Computed values

## monoclinic HfO2, Au_i defect, net spin 0 μB at charge +1 and 1 μB at charge 0
DD-r2SCAN results
remark: one charge is never the lowest (negative U)
transition level above valence band (+1/0): 4.54 eV
transition level below conduction band (+1/0): 2.04 eV

## 4H-SiC (space group P63mc), interstitial Co, net spin 2 μB at charge +1 and 1 μB at charge 0, in a metastable form at charge 0
HSE06 hybrid DFT results
remark: one charge is never the lowest (negative U)
transition level above valence band (+1/0): 2.44 eV
transition level below conduction band (+1/0): 0.70 eV

## m-ZrO2, V_O–V_Zr pair, in its lowest form at each charge
HSE06 hybrid DFT results
remark: its two charges lie on unlike sites or axes; not checked against measurements
transition level above valence band (-2/-3): 4.98 eV
pressure coefficient of the transition level's height above the valence band (-2/-3): 13 meV/GPa
pressure coefficient of the transition level's depth below the conduction band (-2/-3): -17 meV/GPa

## 2H-MoS2, Ni_Mo defect
G0W0@r2SCAN + r2SCAN+rVV10 relaxation energies results
remark: less sure for a partly filled d or f shell; a lower state may be missing; not converged with the cell's size; not checked against measurements
transition level above valence band (0/-1): 0.52 eV